DFT results

Compound & Space group & Case & Functional & Remark & Result \\
\hline
In2PBi (110) surface & I-42d & 4.5 Å thick film & r2SCAN+SOC & - & calculated direct gap E_g,dir 1.397 eV \\
InGa4Al3Se8 & P3m1 & Zn on the Al site (site 1 of 3), 1 of 12 replaced & r2SCAN+D3(BJ) & - & substitution energy 0.87 eV \\
full-Heusler FeCo2Ge & - & Ga on the Co site, 1 of 16 replaced & BEEF-vdW & - & density of electronic states g(E) within roughly 0.4 eV on either side of the Fermi level 1.030 states/eV per atom; spin polarization ratio near the Fermi energy -65.26 %; total spin magnetic moment of the cell 42.91 μ_B; maximum local spin moment 2.867 μ_B \\
Hf4Rh3Zn (100) surface & I4/mmm & 9.2 Å thick film & HSE06 & - & work function φ 4.07 eV \\
CaCu9Cd2 & P4/mbm & - & PBEsol & - & density of electronic states g(E) within roughly 0.4 eV on either side of the Fermi level 0.355 states/eV per atom \\
Ti3TaRu2 (110) surface & P4/mmm & 6.5 Å thick film & SOGGA & - & work function φ 4.38 eV \\
W4AlSe8 & F-43m & - & LDA & - & density of electronic states g(E) within roughly 0.4 eV on either side of the Fermi level 0.566 states/eV per atom \\
Cs2IrClBr5 & I4mm & Fe on the Ir site, 1 of 4 replaced & LDA & doubtful: it includes the strain energy of another functional's geometry & substitution energy 0.00 eV \\
FeW15B8 & Imm2 & - & optB86b-vdW & - & density of electronic states g(E) within roughly 0.4 eV on either side of the Fermi level 0.548 states/eV per atom; spin polarization ratio near the Fermi energy -7.73 %; maximum local spin moment 1.380 μ_B \\
Cr4Fe5 (110) surface & I4/mmm & 11.8 Å thick film & r2SCAN & - & density of electronic states g(E) within roughly 0.2 eV on either side of the Fermi level 0.665 states/eV per atom; spin polarization ratio near the Fermi energy -1.50 %; maximum local spin moment 3.072 μ_B \\
Rb2GeF6 & P63mc & neutral Rb interstitial, 36-atom cell & r2SCAN+D3(BJ)-ATM & doubtful & total spin magnetic moment of the cell 0.440 μ_B; maximum local spin moment 0.159 μ_B \\
dizirconium silicide (Zr2Si) & I4/mcm & In on the Zr site, 1 of 16 replaced & r2SCAN+SOC & - & density of electronic states g(E) within roughly 0.4 eV on either side of the Fermi level 0.566 states/eV per atom \\
Ti3Sn & Pm-3m & Rh substituting for Ti, 1 in 24 & HSE06 & - & density of electronic states g(E) within roughly 0.4 eV on either side of the Fermi level 0.890 states/eV per atom \\
Hf2CBi (11-20) surface & P63/mmc & 3.4 Å thick film & PBEsol & - & specific surface energy 1.53 J m-2 \\
Al7As5Sb2 & I-4m2 & - & r2SCAN & - & length of lattice vector a 4.116 Å; c 40.73 Å \\
B2 ScCo (110) surface & - & 6.5 Å thick film & r2SCAN & - & work function φ 3.96 eV \\
In3GaSe2S2 & Cm & - & HISS & - & calculated widest band gap in the vicinity of the Fermi level 2.405 eV; calculated HOMO-LUMO gap 2.405 eV \\
Ba8Ir4Al3Ga & R3m & - & PBEsol & - & polycrystalline transverse sound velocity 0.783 km/s; elastic Debye temperature θ_D 80.52 K \\
yttrium scandate (YScO3) & Pnma & (001) face, 5.4 Å thick film & r2SCAN+D3(BJ) & - & E_vac − E_VBM 6.04 eV \\
KCrS2O8 & P-3 & - & vdW-DF2 & - & calculated widest band gap in the vicinity of the Fermi level 2.313 eV; calculated HOMO-LUMO gap 2.313 eV \\
Sr4O3 & P-43m & - & evGW@r2SCAN & - & calculated band gap E_g 1.02 eV \\
MgYPt2 (110) surface & P4/mmm & 7.3 Å thick film & BLYP & - & work function φ 3.06 eV \\
SrMnZrN3 & P21/m & - & MACE-MPA-0 (machine-learned potential) & - & Hill-averaged shear modulus G_H 46.43 GPa; Young's modulus (Voigt–Reuss–Hill average) 118.2 GPa; Poisson's ratio ν_H in the Hill approximation 0.274; longitudinal acoustic velocity (polycrystalline average) 5.396 km/s; polycrystalline transverse sound velocity 3.013 km/s; elastic Debye temperature θ_D 405.6 K \\
GaAlNAs (110) surface & P2221 & 7.1 Å thick film & LDA & doubtful: it includes the strain energy of another functional's geometry & specific surface energy 0.48 J m-2 \\
Sc2Cu2Sn & P4/mbm & (101) surface, 9.3 Å film & PET-MAD-S 1.6 (machine-learned potential) & - & specific surface energy 1.55 J m-2 \\
Ba4CaSn3O12 & Im-3m & neutral O monovacancy (next to 1 Ca and 1 Sn), 40-atom cell, μ_i = μ_i(pure element) & PBEsol & - & energy of formation -0.08 eV \\
MoPt2 & Cmcm & Pb on the Mo site, 1 of 12 replaced & HSE06 & - & density of electronic states g(E) within roughly 0.4 eV on either side of the Fermi level 0.430 states/eV per atom \\
KCNSe (010) surface & P21/c & 3.7 Å thick film & LDA & - & E_vac − E_VBM 5.45 eV \\
Sc5TiIn6 (001) surface & Immm & 19.9 Å thick film & HSE06 & - & calculated band gap E_g 0.00 eV \\
Ti4MoNi & P4/mmm & neutral Ni vacancy, 24-atom cell, from the pure elements & r2SCAN & - & energy of formation 2.00 eV \\
CrTi2Te4 & C2/m & (110) surface, 7.2 Å film & r2SCAN & doubtful & work function φ 4.70 eV \\
α-tin & - & substitutional Hf, 1 of 32 replaced & OFR2 & doubtful: it includes the strain energy of another functional's geometry & substitution energy 1.96 eV \\